First-principles data

| Formula | Space group | Functional | Result |
|---|---|---|---|
| monoclinic C19H13BF2N2O2 | #9 | r2SCAN+rVV10 | m_e* (DOS) 8.1 m_0; 300 K effective density of conduction-band states N_C 5.8e+20 cm^-3; CB1–CB2 separation 0.00 eV; hole effective mass m_p* 10 m_0; hole density-of-states effective mass 9.6 m_0; N_V (300 K) 7.4e+20 cm^-3 |
| tetragonal MgMnFeO4 | #91 | r2SCAN+U | m_e* (DOS) 0.58 m_0; 300 K effective density of conduction-band states N_C 1.1e+19 cm^-3; energy offset of the next same-spin conduction band 0.12 eV; absolute energy difference between the majority- and minority-spin conduction band edges 2.25 eV; hole effective mass m_p* 3.8 m_0; hole density-of-states effective mass 3.1 m_0 |
| Na2In2(HPO4)4·H2O | P-1 | r²SCAN | m_e* (DOS) 0.50 m_0; 300 K effective density of conduction-band states N_C 9e+18 cm^-3; CB1–CB2 separation 1.30 eV; hole effective mass m_p* 11 m_0; hole density-of-states effective mass 10 m_0; N_V (300 K) 7.9e+20 cm^-3 |
| cubic Na4Ag3PbF12 | #204 | r²SCAN | m_e* (DOS) 31 m_0; 300 K effective density of conduction-band states N_C 4.3e+21 cm^-3; energy offset of the next same-spin conduction band 0.00 eV; absolute energy difference between the majority- and minority-spin conduction band edges 3.46 eV; hole density-of-states effective mass 31 m_0; N_V (300 K) 4.2e+21 cm^-3 |
| rhombohedral Ti3VSb2(PO4)6 | #146 | r2SCAN+U | m_e* (DOS) 15 m_0; 300 K effective density of conduction-band states N_C 1.4e+21 cm^-3; energy offset of the next same-spin conduction band 0.00 eV; absolute energy difference between the majority- and minority-spin conduction band edges 0.08 eV; hole effective mass m_p* 33 m_0; hole density-of-states effective mass 15 m_0 |
| triclinic Li5Cu3O6 | #1 | r²SCAN | m_e* (DOS) 2.9 m_0; 300 K effective density of conduction-band states N_C 1.2e+20 cm^-3; energy offset of the next same-spin conduction band 0.32 eV; hole effective mass m_p* 11 m_0; hole density-of-states effective mass 12 m_0; N_V (300 K) 1.1e+21 cm^-3 |
| monoclinic AgSnF5 | #15 | r²SCAN | m_e* (DOS) 0.53 m_0; 300 K effective density of conduction-band states N_C 9.7e+18 cm^-3; CB1–CB2 separation 2.71 eV; hole effective mass m_p* 14 m_0; hole density-of-states effective mass 16 m_0; N_V (300 K) 1.5e+21 cm^-3 |
| monoclinic Cs2BaCu2H6 | #12 | r²SCAN | m_e* (DOS) 1.7 m_0; 300 K effective density of conduction-band states N_C 5.5e+19 cm^-3; CB1–CB2 separation 1.06 eV; hole effective mass m_p* 2.7 m_0; hole density-of-states effective mass 4.6 m_0; N_V (300 K) 2.5e+20 cm^-3 |